At the PBEsol level, CrTa4C5 (#166) (-0.5% (10-10) biaxial strain) shows a volume per atom of 10 A^3/atom.

According to PET-OMat-S (machine-learned potential), Na3Bi (Fm-3m) has a volume per atom of 29 A^3/atom.

At the PBEsol level, NbTaMgO6 (#113) (-2.4% (001) biaxial strain) shows a volume per atom of 11 A^3/atom.

According to PBEsol, InScY6N8 (#12) (+2% (001) biaxial strain) has a d_max from Sc to its first coordination shell of 2.358 angstrom and a strain along the (001) plane normal of -1.114 %.

According to revPBE, Ca2HgCdS4 (#156) has a hole effective mass mh* harmonically averaged over directions of 0.394 m₀.

At the r2SCAN level, Zr2SbAs3S12 (#6) shows a Sb-site bond length averaged over the 3 nearest neighbours of 2.326 angstrom.

At the PBE level, ordered In0.75Ga0.25 (#65) (under 2 GPa pressure) shows a volume per atom of 24 A^3/atom.

According to LDA, ZrGeO4 (#125) (remark: doubtful: it includes the strain energy of another functional's geometry) has a formation energy of -2.9 eV per atom.

According to PW91, Ga7AsSb6 (#160) (remark: doubtful: it includes the strain energy of another functional's geometry) has a formation energy of -0.2 eV per atom.

According to PBEsol, InGa4P5 (I-4m2) (on the lattice of InGa4As5) has an effective mass of electrons of 0.04 m₀.

At the HSE06@PBE level, Al3GaZn2O8 (#8) (-3% [001] uniaxial strain) shows a theoretical band gap of 4.0 eV.

According to WC, AlGaO3 (#161) (remark: doubtful: it includes the strain energy of another functional's geometry) has a formation energy of -2.5 eV per atom.